DFT results

ωB97X-D3(BJ) run on gaseous RhBr3⁻, quartet, anion of: rhodium tribromide (remark: a ground state's spin is unsure) finished: Hirshfeld charge of the rhodium atom = 0.30 e, charge on each bromine atom by Hirshfeld partitioning = -0.43 e, integrated spin density on the Rh atom (Hirshfeld partitioning) = 2.36, spin population (Hirshfeld) of each bromine atom = 0.21
r²SCAN+rVV10 on rescaled rev-vdW-DF2 geometries run on N adatom on Rh(100), 1.7 N/nm², most stable site (remark: the same calculation in rev-vdW-DF2 missed its lab check on pure metals) finished: nitrogen adsorption energy ΔE_ads referenced to NH3(g) − 3/2 H2(g) (negative values are exothermic) = 0.31 eV
ωB97M-V/SMD//B3LYP-D4 run on aqueous Si–O bond cleavage by H2O, assisted by NH3, in the low-k organosilicate model cluster Si(OSiH3)2(CH3)-OSiH3, associative attack at 1 molar etchant, with 3 more water molecules included explicitly (remark: this method missed its lab check) finished: gas-phase electronic contribution to the activation free energy at 25 °C = -23.5 kJ mol⁻¹, continuum solvation correction ΔΔG_solv to the free-energy barrier at 25 °C = 16.7 kJ mol⁻¹, zero-point energy contribution to the Gibbs free energy of activation at 25 °C = 16.6 kJ mol⁻¹, thermal enthalpy contribution to ΔG‡ at 25 °C = -5.9 kJ mol⁻¹, contribution of the entropy of activation to ΔG‡ at 25 °C (−TΔS‡) = 71.1 kJ mol⁻¹
PBE0-D3(BJ) run on gaseous Si(iBu)4 finished: total dipole moment = 0.00 D, highest occupied molecular orbital (HOMO) energy = -7.61 eV, calculated frontier orbital energy gap = 7.36 eV, zero-point correction = 1285.9 kJ mol⁻¹, standard entropy S° at 298 K = 653 J/(mol K), harmonic wavenumber of the most intense infrared absorption = 3112 cm-1
CCSD(T)//ωB97X-D3(BJ) run on gas-phase dissociative electron attachment e⁻ + Hmmp → CH3OCH2C(CH3)2⁻ (as loosely held pieces) + OH, parent molecule: 1-methoxy-2-methyl-2-propanol (remark: not checked against measurements) finished: thermodynamic threshold energy at 0 K = 2.99 eV
B3LYP-D4/C-PCM run on the intermediate in the aqueous cleavage of the Si-N bond of SiH-NH at a corner of the cage Si4(NH)6, whose other corners bear H (a cluster model of silicon nitride) by HF with H3O⁺, 3 further explicit waters, etchant at 1 mol/L, its parts already together, associative path; at this point: adduct finished: Si-N bond distance (bond to the leaving group) = 2.186 Å, internuclear separation R(Si–F) of the new bond = 1.707 Å, ∠(new bond, bond to LG) = 172 deg
r²SCAN+rVV10//rev-vdW-DF2 run on cod adsorbed on Cu(111), cod: 1,5-cyclooctadiene (remark: the same calculation in rev-vdW-DF2 missed its lab check on binding energies) finished: harmonic-oscillator adsorption free energy at 10 Pa, 200 °C = 0.27 eV, harmonic-oscillator adsorption free energy at 10 Pa, 300 °C = 0.52 eV, harmonic-oscillator adsorption free energy at 10 Pa, 400 °C = 0.76 eV
PBEsol + Boltzmann transport run on trigonal Al3Pt2 in P-3m1 (remark: the same calculation in r2SCAN missed its lab check) finished: ρ_a(373 K), phonon-limited = 6.76 μΩ·cm, c-axis phonon-limited resistivity at 373 K = 12.0 μΩ·cm, orientationally averaged phonon-limited resistivity at 373 K = 7.90 μΩ·cm